Calculations on a N atom occupying an O lattice site (N_O) (site 4 of 4) in MgMn4O8 (C2) (1/16 substitution) with HLE17 (remark: doubtful) yield a total magnetization of the cell of 1.004 μ_B and a highest spin magnetic moment among all atomic sites of 3.787 μ_B.

Calculations on a neutral vacancy on the Au sublattice (V_Au) in YAuO2 (R-3m) (supercell of 28 atoms) with r2SCAN (remark: doubtful) yield a total magnetization of the cell of 1 μ_B.

Calculations on the TaNb2Al (110) surface (P4/mmm) (4.8 Å thick layer) with r2SCAN yield a mean nearest-neighbor separation of 2.724 angstrom, a film thickness (nucleus to nucleus) of 3.282 angstrom and a minimum atomic pair distance r_min of 2.668 angstrom.

With HSE06, we obtain for the Y2MnAsO8 (100) surface (I-4m2) (3.5 Å thick layer) a VBM depth below vacuum of 7.31 eV.

With r2SCAN+SOC, we obtain for the (010) surface of LuMoO4Cl (P-1) (11.9 Å film) an electron affinity (EA) of 5.19 eV.

With PBEsol, we obtain for SrCaScAg4Ge3 (I212121) a ΔH_f of -0.37 eV atom⁻¹.

With PBEsol, we obtain for the TaWSi (010) surface (Ima2) (6.0 Å thick layer) a density of electronic states g(E) within roughly 0.2 eV on either side of the Fermi level of 0.918 states/eV per atom.

With PET-OMat-S (machine-learned potential), we obtain for Pd substituting for Au in CoAuSn6 (R-3) (1 in 4) a substitution energy E_sub of -0.34 eV.

Calculations on the (010) surface of Mg2AgInS4 (Cm) (10.1 Å film) with AM05 yield an electron affinity (EA) of 4.03 eV.

With r2SCAN, we obtain for the ScIrAl2 (001) surface (Cmcm) (10.5 Å thick layer) a density of electronic states g(E) within roughly 0.2 eV on either side of the Fermi level of 0.495 states/eV per atom.

Calculations on the La3P2S (11-20) surface (P-3m1) (4.2 Å thick layer) with r2SCAN yield a mean nearest-neighbor separation of 2.757 angstrom, a film thickness (nucleus to nucleus) of 2.010 angstrom and a minimum atomic pair distance r_min of 2.740 angstrom.

With PET-OMAD-S+D3(BJ) (machine-learned potential), we obtain for RbKCl2 (Fm-3m) a frequency of the lowest Γ-point optical mode (negative values denote imaginary frequencies) of 105.9 cm⁻¹.